DFT results

When a C atom (in C9H27N3Sn; bonded to 3 H and N; one of 6 alike) of reacted Sn(iPr)(NMe2)3 (turned into C9H27N3Sn (with H2 from the slab, on O)) on α-cristobalite SiO2(101) with 4.9 single silanols per nm² (coverage 0.61 per nm²) is calculated with r2SCAN+rVV10 (remark: other products may be lower), the minimum C–H bond length is 1.09 angstrom, the largest bond length d(C–H) is 1.10 angstrom, the internuclear distance of the carbon-nitrogen bond is 1.45 angstrom and the height along the surface normal, measured from the adsorbate-free slab's topmost heavy atom is 4.8 angstrom.